First-principles data

Sb2 Se2 Te1 (space group R-3m, #166), substitutional P on the Se site (P_Se), site fraction 1/14 / HSE06+D3(BJ) (remark: doubtful: it includes the strain energy of another functional's geometry) / energy of substitution 1.22 eV